With r2SCAN+U+V (U and V by linear response), we obtain for Rb2TcF6 (space group #164) (element: Tc) a r2SCAN+U+V max. site moment of 1.72 Bohr magnetons.
Calculations on Li4Fe3VO8 (space group #166) (element: Fe) with r2SCAN+U+V (U and V by linear response) yield a r2SCAN+U+V max. site moment of 4.03 Bohr magnetons.
With r2SCAN+U+V (U and V by linear response), we obtain for NiCoF6 (space group R-3) (element: Co) a r2SCAN+U+V max. site moment of 1.77 Bohr magnetons.
Calculations on VOF (space group #92) (element: V) with r2SCAN+U+V (U and V by linear response) yield a r2SCAN+U+V max. site moment of 1.54 Bohr magnetons.
With r2SCAN+U+V (U and V by linear response), we obtain for CsAg2F5 (space group #15) (element: Ag) a r2SCAN+U+V max. site moment of 0.59 Bohr magnetons.
With r2SCAN+U+V (U and V by linear response), we obtain for Ag3NiF6 (space group #14) (element: Ni) a r2SCAN+U+V max. site moment of 1.77 Bohr magnetons.
Calculations on scacchite (MnCl2) (space group #166) (element: Mn) with r2SCAN+U+V (U and V by linear response) yield a r2SCAN+U+V max. site moment of 4.56 Bohr magnetons.